{"formula": "Ag3AsS4", "sg": "Pmn2_1, orthorhombic", "case": "at 1.5 GPa", "xc": "GGA-PBEsol", "remark": "doubtful", "hole eff. mass (directional harmonic avg.) [m_e]": 1.169}